Simulation summary

Task: estimate the optPBE-vdW result for a substitutional Ir impurity at the Hf site (IrHf) in CdI2-type HfTe₂ (1 in every 9 substituted).
Answer: ΔE_sub 2.43 eV

Task: estimate the MACE-MPA-0 (machine-learned potential) result for a substitutional In impurity at the Sn site (InSn) (site 2 of 2) in S₈Sn₂TaZr (P2/m) (1 in every 4 substituted) (remark: doubtful: it includes the strain energy of another functional's geometry).
Answer: ΔE_sub 0.33 eV

Q: What does PET-OMat-S (machine-learned potential) give for Cu substituting for Sc in wolframite-type ScTaO4 (P2/c) (1 in 4)?
A: The ΔE_sub is 8.95 eV.

Task: estimate the r²SCAN result for a substitutional B impurity at the Sn site (BSn) in α-OSn (P4/nmm) (1 in every 16 substituted) (remark: doubtful: it includes the strain energy of another functional's geometry).
Answer: ΔE_sub -0.07 eV

Q: What does r²SCAN give for a substitutional Ge impurity at the Ga site (GeGa) in Ga₃InPSb₃ (R3m) (1 in every 12 substituted)?
A: The ΔE_sub is 1.25 eV.

Q: What does BEEF-vdW give for Ge substituting for P in BaNi2P2O8 (R-3) (1 in 8) (remark: not the ground state; doubtful: it includes the strain energy of another functional's geometry)?
A: The ΔE_sub is 3.87 eV.

Task: estimate the r²SCAN result for Ta substituting for Co in B2 CoAl (Pm-3m) (1 in 16) (remark: doubtful: the cells may be in different spin or electronic states, so their differences needn't come from the stated change).
Answer: ΔE_sub 2.57 eV

Task: estimate the LDA result for a substitutional Ta impurity at the Sc site (TaSc) in AlGeSc (P4/nmm) (1 in every 8 substituted) (remark: doubtful: it includes the strain energy of another functional's geometry).
Answer: ΔE_sub 1.21 eV

Task: estimate the HSE result for Mo substituting for V in CsVCl6 (F-43m) (1 in 4) (remark: doubtful: it includes the strain energy of another functional's geometry).
Answer: ΔE_sub 0.98 eV

Q: What does r²SCAN give for Bi substituting for Zn in LiNbO3-type ZnSnO3 (R3c) (1 in 8)?
A: The ΔE_sub is 3.28 eV.

Q: What does optB86b-vdW give for a substitutional Mn impurity at the Ti site (Mn_Ti) (site 5 of 5) in Si₈Ti₇V (Pmmm) (1 in every 14 substituted) (remark: doubtful: it includes the strain energy of another functional's geometry)?
A: The ΔE_sub is 0.91 eV.

Task: estimate the HSE result for Tl substituting for Hg in Mg2HgSe3 (Cc) (1 in 6).
Answer: ΔE_sub 0.68 eV